At the r2SCAN+rVV10 level, Tl2BaF4 [I4/mmm] shows a formation energy from the elements of -2.88 eV per atom. At the r2SCAN+rVV10 level, NbRh3 [Pm-3m] shows a formation energy from the elements of -0.58 eV per atom.